Computed values

formula, symmetry, theory, result
KYGe2O6, C2/c, r2SCAN, average Bader volume of K 18.0 Å³; average Bader volume of Y 12.5 Å³; average Bader volume of Ge 8.0 Å³; average Bader volume of O 16.2 Å³
Mg4 Mn1 N8 Nb3, R-3m, r2SCAN, average Bader volume of Mg 4.6 Å³; average Bader volume of Mn 8.5 Å³; average Bader volume of Nb 9.9 Å³; average Bader volume of N 13.6 Å³
Al4 Ga1 Zn1, Cmcm, r2SCAN, average Bader volume of Zn 18.3 Å³; average Bader volume of Ga 24.3 Å³; average Bader volume of Al 14.7 Å³
Ir1 Np3 O12 Rb2, P1, r2SCAN+U, average Bader volume of Rb 30.7 Å³; average Bader volume of Np 14.4 Å³; average Bader volume of Ir 11.8 Å³; average Bader volume of O 16.1 Å³
Ca2 Ga1 N1, Cmcm, r2SCAN, average Bader volume of Ca 14.3 Å³; average Bader volume of Ga 32.5 Å³; average Bader volume of N 20.2 Å³
Li1 Na4 Pa3 S8, R-3m, r2SCAN, average Bader volume of Na 9.3 Å³; average Bader volume of Li 4.1 Å³; average Bader volume of Pa 20.3 Å³; average Bader volume of S 32.9 Å³
Na1 O4 Si1 Yb1, Pnma, r2SCAN, average Bader volume of Na 8.1 Å³; average Bader volume of Yb 12.8 Å³; average Bader volume of Si 2.8 Å³; average Bader volume of O 16.3 Å³
Ce2 K3 Sc1 Se6, C2/m, r2SCAN+rVV10, average Bader volume of K 21.5 Å³; average Bader volume of Ce 21.3 Å³; average Bader volume of Sc 11.3 Å³; average Bader volume of Se 38.9 Å³
C5H5NO4S, P212121, r2SCAN+rVV10, average Bader volume of C 9.3 Å³; average Bader volume of H 3.8 Å³; average Bader volume of O 16.6 Å³; average Bader volume of N 13.5 Å³; average Bader volume of S 4.9 Å³
Al1 Ir6 Sc5, Immm, r2SCAN, average Bader volume of Sc 9.2 Å³; average Bader volume of Ir 23.4 Å³; average Bader volume of Al 5.8 Å³
AgCu7F12, R-3, r2SCAN+U, average Bader volume of Ag 18.2 Å³; average Bader volume of Cu 10.5 Å³; average Bader volume of F 11.8 Å³
Ga3 In1 Pd12, P4/mmm, r2SCAN, average Bader volume of Pd 15.8 Å³; average Bader volume of In 14.5 Å³; average Bader volume of Ga 12.0 Å³